Q: What does HSE give for the Zr_Si defect in diamond cubic silicon (Fd3̄m)?
A: The highest stable charge state is 1 e and the lowest stable defect charge state is 0.00 e.

Q: What does HSE give for the V_O defect in monoclinic hafnium oxide (P2₁/c) (charge -2, spin 1, on the O site with 4 Hf at a mean 2.20 Å, about C1 symmetry, nucleus: Hf with 6 O at 2.10 to 2.26 Å, with the most spin) (remark: hardly checked against measurements for such a metal; the ground state is unsure; the orbital term is left out, and may be large; the isotropic part lacks core polarization)?
A: The A_iso(¹⁷⁷Hf) is 24.6 MHz and the axial part (A∥ − A_iso)/2 of the ¹⁷⁷Hf hyperfine tensor is -2.98 MHz.

Q: What does r2SCAN on r2SCAN+rVV10 geometries give for an F atom (in F4HMoO; bonded to Mo) of the adsorbed product of the step O-MoF5* + H2O → O-MoF4(OH)* + HF (earlier: MoF6 binds at O-H and loses F as HF) on hydroxyl-covered (0001) face of alpha-Al₂O₃ bearing 15.3 bridged OH groups per square nanometre (0.73 nm⁻² coverage) (remark: the product may have lower forms)?
A: The atoms-in-molecules (AIM) charge on F in the ground state is -0.63 e.

Q: What does rev-vdW-DF2 give for B in place of one Si atom in the top plane of the Si/Ti-terminated C54-TiSi2(131) surface (c > b > a cell setting, B does not stay on the site when relaxed) (remark: this method missed its lab check on pure metals)?
A: The E_form(B_Si) with respect to BH₃(g) − 3/2 H₂(g) and solid Si is -0.14 eV and the ΔE_seg (this site minus the equivalent site at 4.6 Å depth) is -0.73 eV.

Q: What does LAK on r2SCAN geometries give for a Ga atom (bonded to 4 O; 3.82 Å from the defect) at an O vacancy (charge 0; the missing O was bonded to 3 In and 1 Ga; nearest metals In at 1.9 Å, In at 2.2 Å, In at 2.5 Å, Ga at 3.1 Å and Ga at 3.5 Å) in amorphous In-Ga oxide (In:Ga = 3:1) (remark: such values missed their lab check; a learned potential made the glass; it may ionize in a larger cell; includes a lasting rearrangement of the glass)?
A: The ⁷¹Ga quadrupolar coupling constant C_Q is -8.6 MHz.

Q: What does LC-ωPBE-D3(BJ)/SMD//B3LYP-D4 give for the hydrolytic cleavage of the Si-Si bond of Si(OH)₂F-SiH₃ in liquid water (cluster model for Si) (extra explicit H2O: 3, medium: pure water, mechanism: associative) (remark: this method missed its lab check)?
A: The ΔG of the reactant complex vs. separated reactants (25 °C) is 9.5 kJ mol⁻¹, the G(TS1) − G(separated reactants) for Si–O bond formation with H transfer at 25 °C is 54.8 kJ mol⁻¹, the G(adduct intermediate) − G(separated reactants) at 25 °C is 50.4 kJ mol⁻¹, the Gibbs energy at 25 °C of the second activated complex (Si–Si bond scission and 3 hydrogen transfers) taking the separated reactants as zero is 99.8 kJ mol⁻¹ and the G(product complex) − G(separated reactants) at 25 °C is -96.6 kJ mol⁻¹.

Task: estimate the RPBE-D3//r2SCAN+rVV10 result for atomic S adsorbed on α-quartz SiO2(0001) with 9.7 geminal silanols per nm² (coverage 0.70 per nm², reacted: SOH (with OH from the surface, on Si)) (remark: the same calculation in r2SCAN+rVV10 missed its lab check; other products may be lower).
Answer: adsorption energy with surface reaction, referenced to the gas-phase molecule (exothermic negative) -1.09 eV

Q: What does r2SCAN ΔSCF on r2SCAN+rVV10 geometries give for a C atom (in C2H6In; bonded to 3 H and In) of the adsorbed product of the step InMe3 → InMe2* + Me* on adsorbate-free Mo (110) facet (0.89 nm⁻² coverage) (remark: not checked against measurements; the product may have lower forms; a charge-transfer final state, so the main line may lie higher)?
A: The C 1s XPS chemical shift vs. gas-phase In(CH3)3 (C bonded to 3 H and In) after adding the surface's pre-adsorption work function is -1.03 eV and the final-state (screening) part of the C 1s shift (relative to C bonded to 3 H and In in gaseous InMe3, after adding the adsorbate-free surface's work function) is -1.97 eV.